{"formula": "rutile SnO₂", "sg": "P4₂/mnm", "case": "substitutional copper impurity at the tin site, charge-state-specific ground-state geometry", "xc": "HSEsol", "remark": "the spin is unsure; not checked against measurements", "transition level above valence band (+1/0) [eV]": 0.30, "pressure coefficient of the transition level's height above the valence band (+1/0) [meV/GPa]": -11, "pressure coefficient of the transition level's depth below the conduction band (+1/0) [meV/GPa]": 64}
{"formula": "monoclinic HfO₂", "sg": "P2₁/c", "case": "substitutional rhenium impurity at the hafnium site", "xc": "DD-RSH-CAM", "remark": "spin-orbit coupling matters here, and is left out; less sure for a partly filled d or f shell", "transition level above valence band (0/-1) [eV]": 5.39, "transition level below conduction band (0/-1) [eV]": 1.39, "transition level above valence band (-1/-3) [eV]": 5.97, "transition level below conduction band (-1/-3) [eV]": 0.82}
{"formula": "2H-WSe₂", "case": "substitutional gold impurity at the tungsten site", "xc": "G0W0 from r2SCAN + r2SCAN+rVV10 relaxation energies", "remark": "spin-orbit coupling matters here, and is left out; less sure for a partly filled d or f shell; not converged with the cell's size; not checked against measurements", "transition level above valence band (+1/0) [eV]": 0.22}
{"formula": "zinc-blende SiGe", "sg": "F4̄3m", "case": "substitutional zinc impurity at the silicon site, alloy with ordered site occupancies, energetically preferred defect structure taken separately for each charge", "xc": "hybrid DFT (HSE06)", "remark": "not checked against measurements", "transition level above valence band (-1/-2) [eV]": 0.40, "pressure coefficient of the transition level's height above the valence band (-1/-2) [meV/GPa]": 0, "pressure coefficient of the transition level's depth below the conduction band (-1/-2) [meV/GPa]": -18}
{"formula": "ZnTe", "sg": "F-43m", "case": "interstitial P", "xc": "hybrid DFT (HSE06)", "remark": "a lower state may be missing; spin-orbit coupling matters here, and is left out; this method missed its lab check", "transition level above valence band (+1/-1) [eV]": 0.98, "transition level below conduction band (+1/-1) [eV]": 1.35}
{"formula": "isolated bismuth adatom on an unsupported 2H-MoTe₂ monolayer", "xc": "hybrid DFT (HSE06)", "remark": "the defect holds the carrier little better than the perfect sheet does; such values missed their lab check", "transition level above valence band (0/-1) [eV]": 1.65, "transition level below conduction band (0/-1) [eV]": -0.08, "transition level relative to the vacuum level (0/-1) [eV]": -3.57}
{"formula": "P_S in free-standing monolayer 1T-HfS₂", "xc": "r2SCAN+rVV10", "remark": "such values missed their lab check", "transition level above valence band (+2/+1) [eV]": -0.24, "transition level below conduction band (+2/+1) [eV]": 1.87, "transition level relative to the vacuum level (+2/+1) [eV]": -6.95, "transition level above valence band (+1/-1) [eV]": 0.37, "transition level below conduction band (+1/-1) [eV]": 1.25, "transition level relative to the vacuum level (+1/-1) [eV]": -6.33}
{"formula": "monoclinic Ga₂O₃", "case": "nitrogen interstitial", "xc": "hybrid DFT (HSE06)", "remark": "a lower state may be missing; a charge may not be stable; the host's gap may be too narrow; this method missed its lab check", "transition level above valence band (0/-1) [eV]": 4.13, "transition level below conduction band (0/-1) [eV]": 0.09}
{"formula": "substitutional nitrogen impurity (N_O) in an amorphous oxide of Ga and Zn in the atomic ratio 1:1", "case": "O site, original bond lengths 1.83 Å (Ga) and 1.97, 2.07, 2.31 Å (Zn)", "xc": "DFT (r2SCAN)", "remark": "a learned potential made the glass; not checked against measurements, and a related check on crystals missed; one site in one model", "transition level above valence band (+1/-1) [eV]": 0.57}
{"formula": "extra thallium atom in CH₂-bridged organosilicate glass (SiCOH) with a CH₂ bridge fraction of 0.25", "case": "averaged over the lowest-energy site in each cell", "xc": "DD-PBE0 on r2SCAN geometries", "remark": "not checked against measurements; the glass is a bond-switching model; a charge between them is left out, as it didn't stay on the guest", "transition level above valence band (+3/+1) [eV]": 1.86}
{"formula": "wurtzite GaN", "sg": "P6₃mc", "case": "substitutional oxygen impurity at the nitrogen site neighboring a nitrogen-site vacancy, charge-state-specific ground-state geometry", "xc": "hybrid DFT (HSE06)", "remark": "the pair may not be bound; its two charges lie on unlike sites or axes; not checked against measurements", "transition level above valence band (+2/+1) [eV]": 2.48, "pressure coefficient of the transition level's height above the valence band (+2/+1) [meV/GPa]": -9, "pressure coefficient of the transition level's depth below the conduction band (+2/+1) [meV/GPa]": 47}
{"formula": "MgO", "sg": "Fm-3m", "case": "Re on Mg's site", "xc": "DD-RSH-CAM", "remark": "spin-orbit coupling matters here, and is left out; less sure for a partly filled d or f shell; a charge may not be stable; an unsure finite-size correction; the carriers may be the host's own; the host's gap may be too wide", "transition level above valence band (+5/+4) [eV]": 0.22, "transition level below conduction band (+5/+4) [eV]": 8.30}
{"formula": "rhombohedral LiNbO₃", "sg": "R3c", "case": "substitutional gallium impurity at the niobium site", "xc": "r2SCAN with HSE06 band edges", "remark": "the host's gap is unsure; the carriers probably lie mostly on the host's atoms", "transition level above valence band (+3/+2) [eV]": 1.21, "transition level below conduction band (+3/+2) [eV]": 3.83, "transition level above valence band (+2/-2) [eV]": 1.51, "transition level below conduction band (+2/-2) [eV]": 3.52}
{"formula": "an extra Al atom in amorphous HfO2", "case": "mean over cells' lowest sites", "xc": "r2SCAN+rVV10 on r2SCAN geometries", "remark": "not checked against measurements; a learned potential made the glass; charge or spin leaves the guest in some cells; a charge between them is left out, as it didn't stay on the guest", "transition level above valence band (+3/+1) [eV]": 3.32}
{"formula": "4H-SiC", "sg": "P6₃mc", "case": "carbon-site vacancy neighboring a carbon-site vacancy, charge-state-specific ground-state geometry", "xc": "hybrid DFT (HSE06)", "remark": "its two charges lie on unlike sites or axes; not checked against measurements", "transition level above valence band (+1/0) [eV]": 1.74, "pressure coefficient of the transition level's height above the valence band (+1/0) [meV/GPa]": 4, "pressure coefficient of the transition level's depth below the conduction band (+1/0) [meV/GPa]": -1}
{"formula": "2H-MoS₂", "sg": "P6₃/mmc", "case": "substitutional nickel impurity at the molybdenum site", "xc": "r2SCAN+rVV10 with HSE06 band edges", "remark": "less sure for a partly filled d or f shell; a lower state may be missing; this method missed its lab check", "transition level above valence band (0/-1) [eV]": 0.61, "transition level below conduction band (0/-1) [eV]": 0.87}